With r2SCAN+rVV10, we obtain for the (10-17) surface of ScHf4N5 in R-3m a work function of 2.7 eV.
With r2SCAN, we obtain for TbNi4Si(0 4 1) in Cmmm (spin-unpolarized) a work function of 3.9 eV.